Relaxed structures from a DFT study of these cases:
- an O vacancy with added S near the interface of amorphous HfO2 on amorphous In2O3
- an O vacancy near the interface of amorphous HfO2 on amorphous In2O3

They can include metastable forms and reference structures, such as a clean host or a free molecule. Learned potentials proposed many of the starting structures, and made any amorphous part.

A periodic cell (Hf40In52O157S, charge +2), relaxed in r2SCAN:
250
Lattice="11 0 0 0 11 0 0 0 26.2338" pbc="T T T"
Hf 5.401 5.552 0.241
O 5.821 9.462 0.17
O 9.516 7.207 0.283
Hf 7.65 8.094 0.281
O 10.889 4.557 0.404
O 0.987 0.827 0.542
O 3.708 6.518 0.52
In 9.786 0.219 0.695
O 7.693 0.802 0.733
In 1.682 5.685 0.746
O 2.648 3.677 0.956
O 2.717 9.718 1.115
In 0.69 2.876 1.347
In 5.683 0.352 1.356
In 4.242 8.335 1.426
O 3.742 1.298 1.558
O 6.297 7.258 1.604
O 8.616 9.34 1.672
O 9.82 2 1.919
In 10.664 8.361 1.894
In 7.868 2.949 2.041
O 5.505 4.64 2.016
O 1.463 7.342 2.11
In 2.075 0.186 2.455
O 6.079 2.024 2.611
In 4.17 3.095 2.653
O 0.965 4.815 2.835
O 8.184 4.865 2.872
O 0.132 10.219 3.011
O 1.286 1.989 3.245
O 5.52 10.184 3.166
In 7.397 9.273 3.324
In 6.376 5.979 3.403
O 4.208 7.519 3.412
In 10.07 5.357 3.543
O 10.014 7.476 3.733
In 2.322 6.507 3.787
In 10.203 1.538 3.957
O 8.182 2.184 4.142
O 3.483 4.543 4.114
O 7.091 7.621 4.423
O 2.596 10.614 4.488
In 6.283 1.028 4.582
O 4.304 2.036 4.623
In 1.587 3.628 4.578
O 10.437 3.526 4.809
In 4.164 9.092 4.842
O 7.852 10.551 4.881
In 0.703 9.618 4.994
O 2.181 8.116 5.266
O 6.357 5.04 5.381
O 1.316 5.623 5.507
In 8.184 3.671 5.63
O 9.167 5.542 5.629
In 8.872 7.564 5.561
O 10.631 0.504 5.682
In 4.736 3.738 5.808
In 3.153 0.9 6.126
O 5.029 10.694 6.117
O 6.615 2.416 6.283
O 1.773 2.579 6.378
O 10.279 8.914 6.436
O 4.557 7.934 6.637
In 8.911 10.569 6.657
In 10.789 4.908 6.805
In 2.615 6.766 6.931
O 7.536 7.918 7.123
O 4.113 5.222 7.19
In 5.955 6.356 7.159
In 0.28 1.629 7.518
O 4.141 2.35 7.467
O 9.663 3.189 7.497
O 1.826 10.934 7.603
In 5.644 9.383 7.862
In 5.952 1.43 7.98
O 1.486 5.021 8.084
O 7.346 10.792 8.071
O 10.059 0.148 8.38
O 9.813 6.032 8.417
O 1.527 7.723 8.402
In 2.92 3.649 8.55
In 0.385 9.424 8.524
O 7.197 5.151 8.562
In 8.175 7.258 9.038
O 4.657 10.945 9.022
O 5.935 7.699 9.086
O 1.462 2.179 9.336
In 8.996 3.99 9.375
In 0.605 6.196 9.535
In 2.656 0.383 9.61
O 9.598 8.831 9.605
O 6.451 2.308 9.77
In 8.592 10.876 9.996
O 4.044 4.36 10.077
In 6.061 4.381 10.177
O 1.379 9.955 10.401
O 10.686 4.538 10.472
O 9.378 1.901 10.568
O 6.666 10.03 10.854
In 5.504 0.806 10.986
O 7.949 7.334 11.146
In 0.39 2.682 11.154
O 7.926 4.292 11.246
O 3.612 7.415 11.245
In 5.706 8.002 11.161
O 3.526 1.177 11.371
O 0.598 7.072 11.388
O 5.796 5.877 11.693
In 9.773 8.244 11.696
In 2.047 8.598 11.845
O 1.953 4.223 11.891
In 3.73 5.395 11.943
O 9.068 10.248 12.024
In 8.34 2.579 12.389
O 6.793 1.186 12.535
In 0.251 5.346 12.7
In 7.699 5.871 12.7
O 0.932 1.435 12.834
In 2.963 2.404 13.047
O 10.271 3.554 12.966
O 4.597 3.663 13.105
O 5.885 8.661 13.195
O 0.25 8.983 13.208
In 7.234 10.251 13.206
O 9.568 6.746 13.287
In 10.447 10.892 13.429
O 3.15 9.065 13.553
O 9.245 1.501 14.036
O 7.295 3.56 14.134
O 4.048 6.054 14.12
O 1.649 3.762 14.41
O 0.869 6.363 14.476
O 3.642 1.055 14.59
O 6.784 6.082 14.551
Hf 0.136 2.557 14.683
Hf 4.555 8.073 14.699
O 8.879 9.29 14.744
Hf 5.462 4.354 14.761
In 2.271 10.434 14.796
Hf 10.504 7.843 14.935
O 6.931 0.341 15.162
O 0.505 0.449 15.227
Hf 2.442 5.472 15.431
Hf 7.95 2.244 15.575
O 9.722 3.627 15.673
O 1.14 8.753 15.734
O 6.153 8.424 15.896
O 3.671 3.913 15.968
Hf 4.93 0.653 16.146
O 3.833 9.762 16.107
O 5.929 2.635 16.209
O 9.313 6.549 16.213
O 3.308 7.195 16.197
Hf 7.206 6.869 16.404
Hf 8.17 10.158 16.499
O 9.164 0.933 16.615
O 0.927 2.353 16.706
O 5.754 5.418 16.674
O 10.171 9.681 17.1
Hf 9.431 4.746 17.268
O 1.659 5.088 17.269
Hf 2.266 8.456 17.343
Hf 0.092 0.621 17.421
O 8.048 3.272 17.461
O 6.239 10.753 17.481
O 3.733 1.185 17.65
Hf 2.584 3.211 17.606
O 7.93 8.425 17.753
Hf 6.257 4.03 17.957
O 1.675 10.341 18.052
O 7.682 5.663 18.228
O 0.59 7.525 18.169
O 4.433 3.466 18.554
O 10.607 4.441 18.804
Hf 9.918 8.655 18.832
O 8.477 10.468 18.83
O 10.218 1.512 19.079
O 1.668 1.767 19.097
Hf 6.628 9.703 19.08
S 3.433 6.786 19.23
Hf 2.975 0.269 19.374
Hf 1.074 5.876 19.379
O 3.339 8.496 19.366
O 2.228 4.108 19.59
O 6.043 7.907 19.644
O 9.179 7.102 19.901
Hf 0.298 2.947 20.148
O 6.205 4.434 20.084
O 4.899 10.416 20.119
Hf 7.229 6.348 20.227
O 10.488 9.859 20.325
Hf 9.001 0.61 20.434
Hf 4.207 3.645 20.531
O 7.233 1.77 20.605
O 3.826 1.681 20.765
O 0.611 7.403 20.762
O 7.236 10.25 21.029
O 0.309 4.903 21.198
O 2.013 10.686 21.193
O 8.503 5.097 21.327
Hf 4.655 8.256 21.292
O 9.636 2.473 21.352
Hf 5.702 0.739 21.597
O 5.582 6.547 21.663
Hf 7.519 3.458 21.844
Hf 0.914 9.075 21.798
Hf 9.935 6.518 21.874
O 1.164 2.457 21.971
O 3.272 4.678 21.958
O 7.895 7.568 21.975
O 5.461 2.836 22.204
O 2.91 8.014 22.211
O 9.343 0.099 22.384
O 10.053 8.533 22.733
O 4.242 10.921 22.72
Hf 2.498 1.057 22.819
Hf 8.083 9.537 22.788
Hf 1.374 4.424 23.016
O 5.793 8.771 23.065
O 6.59 4.777 23.239
Hf 10.249 1.738 23.315
O 0.599 6.387 23.295
O 6.775 0.202 23.491
O 8.252 2.691 23.518
Hf 6.729 6.757 23.513
Hf 4.528 4.41 23.591
O 0.843 0.523 23.791
O 3.043 2.798 23.793
O 9.124 6.231 23.894
O 1.216 8.948 23.879
O 10.81 3.597 24.005
O 4.759 6.386 24.223
Hf 2.686 7.257 24.165
O 2.6 5.199 24.433
Hf 4.987 10.262 24.527
O 8.105 8.718 24.639
Hf 10.495 7.778 24.726
O 3.151 0.402 24.857
O 9.37 1.013 25.017
O 3.536 8.894 25.012
Hf 7.444 1.697 25.119
In 9.353 4.647 25.265
O 5.477 1.097 25.531
O 4.987 3.848 25.493
O 6.997 6.391 25.548
Hf 1.734 10.121 25.554
O 1.234 7.258 25.65
In 3.549 2.259 25.846
O 10.784 9.492 26.132
O 7.875 3.459 26.153

A periodic cell (Hf40In52O157S, charge +4), relaxed in r2SCAN:
250
Lattice="11 0 0 0 11 0 0 0 26.2338" pbc="T T T"
O 5.922 9.483 0.112
Hf 5.417 5.583 0.231
O 9.567 7.214 0.289
Hf 7.699 8.128 0.282
O 10.941 4.585 0.384
O 1.05 0.844 0.507
O 3.746 6.565 0.558
In 9.827 0.233 0.689
In 1.722 5.724 0.742
O 7.716 0.851 0.757
O 2.672 3.706 0.951
O 2.787 9.729 1.1
In 0.725 2.904 1.344
In 5.696 0.366 1.36
O 3.755 1.314 1.542
In 4.317 8.367 1.517
O 6.325 7.289 1.6
O 8.645 9.368 1.668
O 9.867 2.019 1.891
In 10.692 8.373 1.895
In 7.882 2.908 2.035
O 5.52 4.642 1.999
O 1.495 7.365 2.117
In 2.105 0.193 2.444
O 6.074 2.007 2.643
In 4.175 3.106 2.646
O 0.96 4.823 2.829
O 5.428 10 2.997
O 0.151 10.243 2.986
O 8.132 4.748 3.109
O 1.314 1.998 3.238
In 7.383 9.266 3.295
In 6.229 6.038 3.42
O 4.252 7.417 3.468
In 10.082 5.388 3.55
O 10.013 7.492 3.719
In 2.314 6.483 3.791
In 10.244 1.534 3.937
O 8.209 2.076 4.096
O 3.471 4.539 4.107
O 7.103 7.623 4.403
O 2.604 10.599 4.473
In 6.285 1.052 4.614
O 4.295 2.037 4.616
In 1.576 3.628 4.583
O 10.415 3.527 4.802
In 4.148 9.066 4.841
O 7.77 10.512 4.891
In 0.702 9.617 4.977
O 2.169 8.104 5.246
In 8.088 3.782 5.321
O 6.274 5.102 5.37
O 1.284 5.614 5.505
O 9.162 5.563 5.646
In 8.856 7.579 5.556
O 10.643 0.498 5.667
In 4.701 3.75 5.807
In 3.154 0.899 6.108
O 5.036 10.699 6.065
O 6.63 2.497 6.226
O 1.786 2.583 6.381
O 10.267 8.923 6.42
O 4.528 7.949 6.643
In 8.913 10.597 6.623
In 10.752 4.854 6.8
In 2.58 6.761 6.925
O 7.508 7.939 7.113
O 4.082 5.227 7.206
In 5.919 6.375 7.16
In 0.289 1.628 7.525
O 4.156 2.353 7.454
O 9.754 3.158 7.598
O 1.835 10.929 7.586
In 5.657 9.414 7.814
In 5.995 1.488 7.937
O 7.351 10.831 8.047
O 1.463 5.018 8.079
O 10.059 0.141 8.367
O 9.772 6.01 8.436
O 1.506 7.728 8.4
In 2.906 3.647 8.522
In 0.369 9.428 8.497
O 7.163 5.193 8.575
In 8.143 7.262 9.018
O 4.683 10.981 8.991
O 5.907 7.742 9.067
O 1.482 2.162 9.346
In 8.981 4.008 9.367
In 0.572 6.195 9.505
In 2.672 0.366 9.579
O 9.567 8.838 9.589
O 6.495 2.338 9.74
In 8.596 10.886 9.969
O 4.021 4.299 10.093
In 6.04 4.395 10.16
O 1.356 9.972 10.384
O 10.678 4.53 10.507
O 9.382 1.872 10.607
In 5.512 0.848 10.931
O 6.655 10.062 10.876
In 0.388 2.637 11.135
O 7.89 7.358 11.136
In 5.673 8.025 11.116
O 3.584 7.419 11.237
O 7.907 4.303 11.254
O 3.531 1.146 11.364
O 0.556 7.072 11.36
O 5.738 5.894 11.675
In 9.728 8.25 11.652
In 2.005 8.595 11.8
O 1.936 4.187 11.922
In 3.678 5.399 11.901
O 9.032 10.252 12.032
In 8.341 2.59 12.388
O 6.738 1.262 12.54
In 0.173 5.316 12.595
In 7.619 5.889 12.677
O 0.937 1.39 12.851
In 2.976 2.382 12.995
O 10.277 3.508 12.994
O 4.548 3.723 13.126
O 9.504 6.718 13.241
O 5.856 8.703 13.171
O 0.193 8.948 13.178
In 7.194 10.318 13.156
In 10.439 10.874 13.406
O 3.122 9.053 13.515
O 9.229 1.476 14.055
O 7.301 3.604 14.174
O 3.897 6.14 14.18
O 1.69 3.651 14.428
O 0.775 6.242 14.432
O 3.693 1.019 14.549
O 6.631 6.159 14.501
Hf 4.595 8.081 14.593
Hf 0.118 2.514 14.693
In 2.272 10.462 14.706
Hf 5.454 4.345 14.763
Hf 10.406 7.747 14.845
O 8.846 9.216 14.795
O 6.94 0.325 15.152
O 0.495 0.397 15.239
Hf 2.341 5.343 15.347
Hf 7.95 2.243 15.578
O 1.12 8.603 15.615
O 9.727 3.597 15.718
O 6.102 8.439 15.885
O 3.69 3.911 15.993
Hf 4.934 0.681 16.135
O 3.686 9.639 16.108
O 5.919 2.59 16.204
O 9.224 6.5 16.158
Hf 7.17 6.882 16.395
O 3.423 6.977 16.522
Hf 8.152 10.143 16.498
O 9.147 0.933 16.642
O 5.793 5.361 16.642
O 0.943 2.33 16.716
O 10.167 9.715 17.147
O 1.634 5.088 17.227
Hf 9.408 4.755 17.29
Hf 2.084 8.567 17.256
Hf 0.049 0.633 17.428
O 8.033 3.263 17.492
O 6.198 10.733 17.462
O 3.642 1.139 17.575
Hf 2.606 3.22 17.618
O 7.876 8.417 17.76
Hf 6.254 4.001 17.995
S 4.142 6.677 17.991
O 0.444 7.497 18.077
O 1.644 10.292 18.176
O 7.643 5.676 18.25
O 4.489 3.262 18.589
O 10.638 4.528 18.807
O 2.908 7.288 18.916
Hf 9.885 8.655 18.865
O 8.4 10.45 18.89
O 10.233 1.542 19.084
O 1.694 1.876 19.133
Hf 6.548 9.668 19.069
Hf 1.161 5.934 19.302
Hf 2.968 0.359 19.396
O 2.34 4.232 19.55
O 5.931 7.91 19.756
O 9.129 7.133 19.933
O 4.739 10.311 20.012
O 6.157 4.469 20.1
Hf 0.293 3.013 20.176
Hf 7.201 6.376 20.275
O 10.471 9.889 20.328
Hf 9.024 0.62 20.413
Hf 4.219 3.637 20.544
O 7.236 1.723 20.608
O 0.635 7.439 20.688
O 3.818 1.652 20.859
O 7.02 10.141 21.099
O 0.357 4.936 21.171
O 1.996 10.693 21.159
O 9.639 2.5 21.345
O 8.491 5.107 21.337
Hf 5.695 0.746 21.632
Hf 4.857 8.464 21.569
O 5.595 6.612 21.759
Hf 0.928 9.084 21.786
O 1.2 2.478 21.949
Hf 7.543 3.438 21.853
Hf 9.96 6.524 21.86
O 3.306 4.704 21.951
O 7.911 7.582 22.013
O 3.016 8.042 22.149
O 5.487 2.815 22.205
O 9.291 0.124 22.363
O 4.279 10.684 22.643
O 10.082 8.543 22.696
Hf 2.529 1.029 22.799
Hf 8.101 9.536 22.831
Hf 1.401 4.438 23.009
Hf 10.258 1.746 23.319
O 6.609 4.729 23.25
O 0.635 6.415 23.256
O 5.955 8.737 23.308
O 6.75 0.259 23.489
O 8.274 2.697 23.521
Hf 4.542 4.411 23.611
Hf 6.813 6.682 23.55
O 0.851 0.524 23.73
O 3.061 2.793 23.772
O 1.262 8.96 23.846
O 9.147 6.239 23.88
O 10.827 3.608 23.981
Hf 2.714 7.272 24.147
O 4.814 6.36 24.282
O 2.624 5.213 24.425
Hf 5.033 10.276 24.587
Hf 10.513 7.826 24.723
O 8.325 8.8 24.691
O 3.19 0.407 24.788
O 9.38 1.021 25.013
O 3.569 8.899 24.993
Hf 7.458 1.734 25.14
In 9.398 4.675 25.279
O 5.002 3.851 25.502
O 5.491 1.123 25.554
O 7.067 6.4 25.574
O 1.275 7.291 25.628
Hf 1.788 10.114 25.562
In 3.545 2.269 25.842
O 10.844 9.51 26.131
O 7.911 3.49 26.163

A periodic cell (Hf40In52O157S, charge +2), relaxed in r2SCAN:
250
Lattice="11 0 0 0 11 0 0 0 26.2338" pbc="T T T"
Hf 5.39 5.5 0.195
O 5.848 9.431 0.191
O 9.529 7.143 0.313
Hf 7.672 8.049 0.294
O 10.905 4.501 0.402
O 3.696 6.472 0.48
O 0.986 0.779 0.562
In 9.793 0.172 0.715
O 7.704 0.757 0.753
In 1.677 5.643 0.789
O 2.652 3.64 0.974
O 2.728 9.679 1.14
In 0.694 2.825 1.346
In 5.689 0.322 1.372
In 4.24 8.277 1.41
O 3.748 1.264 1.579
O 6.276 7.222 1.585
O 8.627 9.294 1.687
O 9.818 1.969 1.928
In 10.681 8.328 1.909
In 7.87 2.928 2.039
O 5.495 4.615 1.992
O 1.493 7.328 2.117
In 2.078 0.162 2.466
O 6.083 2.007 2.613
In 4.17 3.079 2.654
O 0.961 4.81 2.841
O 8.18 4.851 2.857
O 0.136 10.196 3.019
O 5.525 10.185 3.202
O 1.288 1.974 3.257
In 7.4 9.274 3.332
In 6.365 5.966 3.381
O 4.217 7.507 3.419
In 10.06 5.338 3.544
In 2.328 6.505 3.81
O 10.053 7.454 3.752
In 10.2 1.537 3.967
O 3.483 4.542 4.112
O 8.181 2.189 4.152
O 7.118 7.599 4.399
O 2.596 10.618 4.506
In 6.284 1.033 4.591
O 4.305 2.042 4.63
In 1.586 3.627 4.577
O 10.439 3.523 4.813
In 4.166 9.1 4.834
O 7.86 10.557 4.881
In 0.705 9.62 5.002
O 2.184 8.121 5.277
O 6.356 5.052 5.373
O 1.33 5.622 5.523
In 8.186 3.676 5.638
O 9.168 5.54 5.632
In 8.887 7.564 5.556
O 10.637 0.512 5.693
In 4.735 3.756 5.805
In 3.15 0.917 6.135
O 5.025 10.713 6.125
O 6.613 2.432 6.287
O 1.774 2.607 6.393
O 10.285 8.923 6.444
O 4.56 7.955 6.633
In 8.911 10.573 6.657
In 10.795 4.931 6.816
In 2.615 6.79 6.954
In 5.966 6.384 7.141
O 7.548 7.944 7.104
O 4.118 5.244 7.194
In 0.273 1.662 7.525
O 4.14 2.377 7.467
O 9.662 3.219 7.509
O 1.823 10.975 7.623
In 5.629 9.423 7.854
In 5.949 1.463 7.99
O 1.481 5.07 8.109
O 7.341 10.823 8.063
O 10.049 0.182 8.378
O 9.812 6.068 8.409
O 1.538 7.764 8.429
In 2.919 3.689 8.531
In 0.387 9.461 8.527
O 7.188 5.187 8.568
In 8.184 7.304 9.028
O 4.645 10.986 9.034
O 5.948 7.743 9.062
O 1.453 2.237 9.348
In 8.982 4.034 9.382
In 2.646 0.445 9.627
In 0.587 6.247 9.558
O 9.616 8.851 9.605
O 6.445 2.354 9.774
In 8.587 10.929 9.972
O 4.013 4.376 10.095
In 6.038 4.427 10.183
O 1.348 10.026 10.409
O 10.657 4.611 10.493
O 9.374 1.971 10.577
O 6.667 10.089 10.838
In 5.495 0.858 10.994
O 7.949 7.401 11.135
In 5.694 8.057 11.121
In 0.381 2.784 11.159
O 3.601 7.462 11.153
O 7.905 4.35 11.256
O 3.517 1.226 11.396
O 0.598 7.111 11.429
O 5.787 5.947 11.67
In 9.774 8.29 11.72
In 2.045 8.637 11.794
In 3.716 5.479 11.926
O 1.929 4.305 11.989
O 9.084 10.309 11.961
In 8.321 2.645 12.396
O 6.79 1.23 12.54
In 7.698 5.957 12.683
O 0.933 1.533 12.823
In 0.226 5.447 12.83
In 2.958 2.519 13.034
O 10.26 3.626 13.001
O 4.62 3.738 13.044
O 5.88 8.714 13.138
O 0.233 9.065 13.246
In 7.251 10.286 13.165
O 9.555 6.825 13.327
In 10.449 10.994 13.331
O 3.157 9.126 13.453
O 9.216 1.546 14.033
O 4 6.145 14.088
O 7.297 3.599 14.155
O 1.57 3.877 14.539
O 6.733 6.15 14.511
O 3.535 1.244 14.646
O 0.827 6.498 14.622
O 8.787 9.378 14.626
Hf 0.105 2.616 14.688
Hf 5.464 4.422 14.715
Hf 4.585 8.189 14.653
In 2.287 10.526 14.677
Hf 10.507 8.064 15.039
O 6.832 0.368 15.151
O 0.463 0.505 15.163
Hf 2.462 5.612 15.459
Hf 7.915 2.251 15.583
O 9.707 3.623 15.717
O 1.219 8.972 15.729
O 3.707 3.998 15.844
O 6.276 8.524 15.814
O 3.994 9.883 15.812
Hf 4.913 0.685 16.136
O 5.918 2.672 16.202
O 9.264 6.572 16.235
O 3.314 7.328 16.185
Hf 7.192 6.874 16.387
Hf 7.992 10.079 16.433
O 9.043 0.846 16.601
O 5.76 5.443 16.651
O 0.9 2.253 16.827
O 10.028 9.444 16.872
Hf 10.956 0.488 17.253
Hf 9.407 4.776 17.292
Hf 2.652 3.144 17.386
O 1.808 5.096 17.359
Hf 2.275 8.541 17.395
O 8.056 3.253 17.486
O 6.18 10.813 17.545
O 3.572 1.169 17.636
O 7.81 8.394 17.787
Hf 6.252 4.032 17.934
O 0.574 7.555 18.138
O 7.67 5.649 18.229
O 1.454 10.434 18.171
O 4.415 3.486 18.429
O 3.753 9.312 18.519
O 10.652 4.499 18.785
Hf 9.842 8.602 18.785
O 8.516 10.419 18.765
O 10.5 1.368 19.114
Hf 6.601 9.671 19.109
Hf 1.17 5.921 19.31
S 3.586 6.975 19.253
Hf 3.139 10.991 19.33
O 2.101 3.052 19.443
O 3.071 5.455 19.789
O 6.148 7.876 19.762
O 9.206 7.047 19.877
O 6.202 4.349 20.056
Hf 0.215 2.977 20.171
Hf 7.249 6.265 20.239
O 10.44 9.745 20.325
Hf 9.077 0.506 20.419
Hf 4.135 3.516 20.415
O 4.967 10.186 20.409
O 3.986 1.5 20.598
O 7.258 1.665 20.589
O 0.656 7.356 20.774
O 7.356 10.18 21.012
O 0.408 4.85 21.147
O 2.036 10.615 21.145
O 9.582 2.406 21.328
O 8.543 5.013 21.319
Hf 4.744 8.175 21.399
Hf 5.751 0.672 21.645
O 5.604 6.417 21.689
Hf 7.518 3.366 21.808
Hf 0.926 9.022 21.805
Hf 9.967 6.462 21.864
O 1.093 2.344 21.985
O 3.219 4.378 21.971
O 7.928 7.476 21.993
O 5.452 2.756 22.179
O 2.95 7.973 22.254
O 9.392 0.024 22.38
O 10.074 8.457 22.728
Hf 2.475 0.986 22.848
Hf 8.12 9.459 22.799
O 4.253 10.937 22.799
Hf 1.376 4.348 23.025
O 5.87 8.688 23.139
Hf 10.245 1.672 23.315
O 6.625 4.659 23.255
O 0.584 6.3 23.293
O 6.809 0.111 23.521
O 8.241 2.575 23.486
Hf 4.534 4.306 23.549
Hf 6.786 6.624 23.523
O 0.843 0.427 23.812
O 3 2.7 23.846
O 9.118 6.168 23.897
O 1.223 8.869 23.896
O 10.783 3.537 23.997
O 4.798 6.286 24.226
Hf 2.701 7.193 24.196
O 2.629 5.138 24.386
Hf 5 10.214 24.563
Hf 10.485 7.725 24.739
O 8.229 8.688 24.68
O 3.147 0.33 24.915
O 9.391 0.966 25.036
O 3.558 8.825 25.048
Hf 7.458 1.637 25.125
In 9.366 4.596 25.276
O 5.488 1.048 25.542
O 4.979 3.779 25.469
O 7.023 6.34 25.56
Hf 1.741 10.05 25.578
O 1.227 7.178 25.655
In 3.547 2.203 25.866
O 7.881 3.409 26.143
O 10.797 9.434 26.162

A periodic cell (Hf40In52O157S), relaxed in r2SCAN:
250
Lattice="11 0 0 0 11 0 0 0 26.2338" pbc="T T T"
O 10.88 9.495 0.02
Hf 7.738 8.139 0.227
Hf 5.59 5.479 0.331
O 9.54 7.149 0.272
O 5.854 9.473 0.263
O 0.017 4.579 0.414
O 3.907 6.454 0.535
In 9.845 0.249 0.637
O 1.065 0.826 0.6
In 1.825 5.708 0.563
O 7.737 0.892 0.756
O 2.738 3.688 1.005
O 2.804 9.664 1.138
In 5.74 0.347 1.404
In 0.779 2.92 1.438
In 4.343 8.291 1.433
O 3.789 1.273 1.605
O 6.511 7.191 1.651
O 8.67 9.344 1.679
O 9.913 1.999 1.902
In 10.727 8.324 1.911
In 7.933 2.868 2.057
O 5.587 4.604 2.109
O 1.508 7.233 2.082
In 2.131 0.147 2.467
O 6.104 2.019 2.658
In 4.192 3.067 2.714
O 1.015 4.741 2.912
O 8.261 4.729 3.028
O 0.204 10.177 3.077
O 5.624 10.152 3.225
O 1.379 1.948 3.307
In 7.489 9.167 3.344
O 4.261 7.485 3.405
In 6.5 5.93 3.462
In 10.157 5.33 3.631
In 2.361 6.427 3.79
O 10.028 7.453 3.753
In 10.29 1.422 3.924
O 8.25 1.988 4.101
O 3.503 4.503 4.187
O 7.158 7.566 4.515
O 2.678 10.547 4.512
In 6.337 0.937 4.581
O 4.343 1.984 4.66
In 1.575 3.598 4.681
O 10.429 3.409 4.777
In 4.231 9.031 4.86
O 7.891 10.422 4.945
In 0.789 9.573 5.047
O 2.237 8.031 5.28
O 6.415 4.989 5.419
In 8.296 3.565 5.528
O 1.264 5.58 5.57
O 10.709 0.454 5.699
O 9.225 5.477 5.68
In 8.954 7.506 5.666
In 4.799 3.696 5.828
In 3.198 0.851 6.148
O 6.688 2.366 6.235
O 5.092 10.666 6.17
O 1.83 2.539 6.455
O 10.362 8.879 6.479
O 4.61 7.893 6.645
In 8.986 10.535 6.671
In 10.752 4.925 7.026
In 2.618 6.714 6.995
O 4.172 5.177 7.24
In 6.013 6.319 7.152
O 7.574 7.872 7.198
O 9.624 3.086 7.426
In 0.32 1.567 7.539
O 4.208 2.316 7.474
O 1.875 10.871 7.615
In 5.995 1.342 7.892
In 5.712 9.307 7.891
O 1.565 5.006 8.134
O 7.395 10.74 8.082
O 10.08 6.457 8.303
O 10.114 0.086 8.403
In 2.956 3.586 8.544
O 7.274 5.122 8.587
O 1.695 7.684 8.576
In 0.366 9.254 8.589
O 4.693 10.928 9.021
In 8.263 7.143 9.092
O 5.924 7.614 9.116
In 8.687 3.472 9.337
O 1.498 2.14 9.364
In 2.648 0.316 9.616
O 6.615 2.355 9.619
In 0.705 6.054 9.713
O 9.549 8.842 9.692
O 10.444 4.345 9.965
In 8.607 10.785 9.996
O 4.032 4.165 10.184
In 6.023 4.461 10.173
O 1.332 9.958 10.456
O 9.319 1.784 10.625
O 6.666 9.987 10.846
In 5.564 0.793 10.883
In 0.347 2.867 11.081
O 7.902 7.282 11.182
In 5.666 7.978 11.172
O 7.829 4.248 11.283
O 3.555 7.416 11.271
O 3.585 1.097 11.356
O 0.446 7.148 11.442
O 1.652 4.726 11.513
O 5.721 5.867 11.732
In 9.67 8.252 11.81
In 1.986 8.589 11.893
In 3.641 5.391 11.961
O 9.026 10.271 12.059
In 8.273 2.574 12.417
O 6.719 1.182 12.518
O 0.946 1.578 12.725
In 7.653 5.834 12.747
O 10.22 3.661 12.862
In 0.195 5.494 12.918
In 3.025 2.205 13.058
O 4.442 3.666 13.116
O 5.82 8.664 13.188
In 7.185 10.242 13.22
O 0.193 9.033 13.299
In 10.499 10.993 13.294
O 9.479 6.775 13.395
O 3.105 9.079 13.585
O 9.254 1.562 14.006
O 7.213 3.546 14.144
O 3.971 6.055 14.135
O 1.598 3.9 14.206
O 3.617 1 14.637
Hf 0.111 2.641 14.606
O 6.688 6.07 14.574
O 0.757 6.425 14.699
Hf 4.517 8.081 14.715
O 8.726 9.287 14.674
Hf 5.38 4.344 14.789
In 2.224 10.404 14.908
O 6.876 0.36 15.149
O 0.475 0.53 15.119
Hf 10.44 8.027 15.115
Hf 2.393 5.496 15.494
Hf 7.915 2.24 15.59
O 9.69 3.652 15.647
O 1.193 8.772 15.751
O 3.584 3.872 15.942
O 6.155 8.45 15.868
O 3.873 9.739 16.117
Hf 4.917 0.62 16.199
O 5.888 2.625 16.221
O 9.226 6.555 16.257
O 3.3 7.181 16.25
Hf 7.143 6.864 16.442
Hf 8.095 10.109 16.453
O 9.115 0.88 16.575
O 0.9 2.407 16.601
O 5.696 5.38 16.685
O 10.07 9.461 16.885
Hf 9.392 4.763 17.277
O 1.63 5.016 17.307
Hf 0.055 0.736 17.389
O 8.016 3.273 17.444
Hf 2.275 8.463 17.429
O 6.253 10.78 17.526
Hf 2.559 3.133 17.63
O 3.669 1.141 17.652
O 7.886 8.426 17.732
O 1.534 10.426 17.786
Hf 6.223 4.023 17.99
O 0.594 7.469 18.119
O 7.641 5.651 18.246
O 4.42 3.373 18.533
O 10.569 4.466 18.814
Hf 9.919 8.642 18.785
O 8.551 10.425 18.808
O 10.081 1.584 19.042
O 1.487 1.663 18.975
Hf 6.675 9.702 19.107
S 3.546 6.306 19.209
O 2.93 9.097 19.296
Hf 2.877 0.174 19.362
Hf 1.13 5.832 19.368
O 5.972 7.889 19.353
O 2.113 3.902 19.613
O 9.055 7.227 19.907
Hf 0.243 2.931 20.139
O 6.149 4.463 20.103
O 4.909 10.347 20.127
Hf 7.145 6.416 20.235
O 10.546 9.895 20.231
Hf 8.97 0.612 20.446
Hf 4.128 3.682 20.494
O 7.2 1.773 20.59
Hf 4.238 8.163 20.627
O 3.8 1.653 20.679
O 0.531 7.394 20.663
O 7.262 10.248 21.055
O 0.288 4.905 21.198
O 8.453 5.132 21.286
O 1.92 10.803 21.26
O 9.584 2.491 21.356
O 5.508 6.829 21.529
Hf 5.64 0.744 21.571
Hf 0.885 9.096 21.71
Hf 7.456 3.486 21.815
Hf 9.909 6.538 21.847
O 1.108 2.468 22.003
O 3.203 4.679 21.984
O 7.857 7.585 22.033
O 2.834 8.11 22.06
O 5.38 2.835 22.167
O 9.371 0.122 22.39
O 10.052 8.537 22.64
O 4.249 10.944 22.771
Hf 2.453 1.059 22.876
Hf 8.088 9.561 22.886
Hf 1.335 4.451 23.023
O 6.458 4.816 23.135
O 0.685 6.473 23.21
Hf 10.234 1.802 23.308
Hf 6.498 6.826 23.393
O 6.786 0.344 23.496
O 8.208 2.792 23.518
Hf 4.454 4.392 23.605
O 6.171 8.863 23.616
O 3.008 2.817 23.843
O 1.186 9.06 23.817
O 0.812 0.63 23.892
O 9.255 6.285 23.912
O 10.766 3.667 24.013
O 4.578 6.432 23.976
Hf 2.65 7.314 24.003
O 2.515 5.232 24.514
Hf 5.042 10.306 24.561
Hf 10.502 7.88 24.683
O 8.594 9.007 24.803
O 3.148 0.42 24.913
O 3.553 8.907 24.927
O 9.353 1.127 25.03
Hf 7.438 1.795 25.113
In 9.425 4.763 25.35
O 6.909 6.556 25.427
O 5.017 3.879 25.499
O 5.503 1.13 25.595
O 1.309 7.398 25.611
Hf 1.799 10.069 25.588
In 3.563 2.248 25.892
O 7.854 3.612 26.196
